First-principles data

r2SCAN meta-GGA predicts that trigonal Cu1 Pd2 Sr3 (space group P-3m1, trigonal) has a density of 5.80 g/cm³, an energy above competing phases of 105 meV/atom, a cohesive energy of 3.26 eV/atom and a states at Fermi level of 0.36 per eV per atom.
r2SCAN+U predicts that La2Gd2Cu2MnO10 (space group P21/c) has a density of 7.42 g/cm³.
r2SCAN+rVV10 gives rhombohedral Ba1 In1 Nb1 O6 Ti1 (space group R3m, rhombohedral) a density of 6.16 g/cm³, an energy above competing phases of 123 meV/atom and a cohesive energy of 6.21 eV/atom.
r2SCAN+rVV10 predicts that BiCuTe (space group Pnma) has a density of 7.50 g/cm³, an energy above competing phases of 132 meV/atom, a cohesive energy of 3.08 eV/atom and a states at Fermi level of 0.043 per eV per atom.
r2SCAN meta-GGA predicts that CsGe2I6 (space group Fm-3m) has a density of 4.39 g/cm³, an energy above competing phases of 148 meV/atom, a cohesive energy of 2.30 eV/atom and a states at Fermi level of 0.63 per eV per atom.
r2SCAN meta-GGA predicts that triclinic As1 Cd1 Ge2 P3 Zn1 (space group P1, triclinic) has a density of 4.67 g/cm³, an energy above competing phases of 20 meV/atom and a cohesive energy of 3.12 eV/atom.
r2SCAN meta-GGA gives AgAuI2 (space group Cc) a density of 6.53 g/cm³, an energy above competing phases of 42 meV/atom and a cohesive energy of 2.38 eV/atom.
r2SCAN+rVV10 gives cubic Bi4 Nb6 Ni1 Te10 (space group I-43m, cubic) a density of 9.11 g/cm³ and a cohesive energy of 4.18 eV/atom.
DFT (PBEsol) predicts that TaV7O (space group I-4m2) has a density of 8.02 g/cm³, an energy above competing phases of 47 meV/atom and a states at Fermi level of 0.93 per eV per atom.
r2SCAN meta-GGA gives rhombohedral Ca1 Mg1 Mn1 O8 Ti3 (space group R3m, rhombohedral) a density of 4.00 g/cm³, an energy above competing phases of 108 meV/atom, a cohesive energy of 6.13 eV/atom and a states at Fermi level of 0.20 per eV per atom.
r2SCAN meta-GGA gives orthorhombic Br1 Lu3 O4 (space group Cmcm, orthorhombic) a density of 8.57 g/cm³, an energy above competing phases of 10 meV/atom and a cohesive energy of 6.80 eV/atom.
r2SCAN meta-GGA gives hexagonal C2 Nb1 Ta1 (space group P6_3/mmc, hexagonal) a density of 11.09 g/cm³, a cohesive energy of 8.09 eV/atom and a states at Fermi level of 0.174 per eV per atom.
r2SCAN+rVV10 gives orthorhombic Bi1 In1 Sn2 (space group Pmmn, orthorhombic) a density of 8.28 g/cm³, an energy above competing phases of 68 meV/atom, a cohesive energy of 2.98 eV/atom and a states at Fermi level of 0.45 per eV per atom.
Experiment gives Co1 Sb1 Te1 (marcasite type, Pnnm) a density of 8.11 g/cm³ (298 K, X-ray density). r2SCAN meta-GGA gives cubic Co1 Sb1 Te1 (space group P2_13, cubic) a density of 8.39 g/cm³, an energy above competing phases of 43 meV/atom and a cohesive energy of 3.32 eV/atom.
r2SCAN+U gives YWO4 (space group Cmmm) a density of 7.13 g/cm³ and an energy above competing phases of 74 meV/atom.
r2SCAN meta-GGA gives PtHfO4 (space group Cmmm) a density of 10.30 g/cm³, an energy above competing phases of 54 meV/atom and a cohesive energy of 6.06 eV/atom.
Experiment gives Li (Im-3m) a density of 0.53 g/cm³. r2SCAN meta-GGA gives 9R metallic lithium a density of 0.55 g/cm³, an energy above competing phases of -2 meV/atom and a states at Fermi level of 0.46 per eV per atom.
r2SCAN meta-GGA gives hexagonal Mo1 N6 Si2 Ti2 (space group P6_3/mmc, hexagonal) a density of 4.91 g/cm³, an energy above competing phases of 178 meV/atom, a cohesive energy of 6.05 eV/atom and a states at Fermi level of 0.29 per eV per atom.
r2SCAN+rVV10 gives Hg8Te (space group P4/m) a density of 11.98 g/cm³, a cohesive energy of 0.93 eV/atom and a states at Fermi level of 0.34 per eV per atom.
In the lab, PbCO3 (cerussite, Pnma) shows a density of 6.55 g/cm³. rev-vdW-DF2 gives PbCO3 (space group R32) a density of 5.89 g/cm³ and an energy above competing phases of 41 meV/atom.
DFT-LDA predicts that orthorhombic Cu3 In1 (space group Cmcm, orthorhombic) has a density of 9.66 g/cm³, an energy above competing phases of 47 meV/atom and a states at Fermi level of 0.27 per eV per atom.
r2SCAN meta-GGA predicts that CaAl4ON4 (space group R3m) has a density of 3.29 g/cm³ and a cohesive energy of 5.72 eV/atom.
r2SCAN meta-GGA gives SrLa4Pb2GeBi (space group C2/m) a density of 7.31 g/cm³, an energy above competing phases of 60 meV/atom, a cohesive energy of 4.16 eV/atom and a states at Fermi level of 0.33 per eV per atom.
r2SCAN meta-GGA gives trigonal N6 Si2 Ti3 (space group P-3m1, trigonal) a density of 4.15 g/cm³, an energy above competing phases of 76 meV/atom, a cohesive energy of 6.29 eV/atom and a states at Fermi level of 0.21 per eV per atom.